Computed values

At the DFT-r2SCAN level, an O atom in an interstitial site at the Σ5 (310) symmetric tilt grain boundary with tilt axis [001] in fluorite NiSi$_2$ (most stable site, one solute atom per 0.92 nm²) shows a nearest Si neighbor distance of the O solute of 1.71 Å, a nearest Ni neighbor distance of the O solute of 2.01 Å, a Bader charge of the oxygen solute of -1.65 e and an atomic volume of the O solute (Voronoi) of 14.2 Å3.
At the DFT-r2SCAN level, the O interstitial in the (211) twin boundary of MoSi$_2$ with the C11b structure (most stable site, one solute atom per 0.85 nm²) shows a nearest Si neighbor distance of the O solute of 1.64 Å, a nearest Mo neighbor distance of the O solute of 2.04 Å, a Bader charge of the oxygen solute of -1.71 e and an atomic volume of the O solute (Voronoi) of 10.8 Å3.
According to DFT-r2SCAN, interstitial O at the coincidence interface of tetragonal MoSi2(110) with β-Si3N4(0001) (most stable site, one solute atom per 0.53 nm², matched at 3:1 surface cells, rotated by 29.9°, Si3N4 strained by 3.1% and 2.8%) (remark: an idealized interface, with no sites tried inside the Si3N4) has a nearest Si neighbor distance of the O solute of 1.70 Å, a nearest Mo neighbor distance of the O solute of 2.30 Å, a Bader charge of the oxygen solute of -1.61 e and an atomic volume of the O solute (Voronoi) of 12.4 Å3.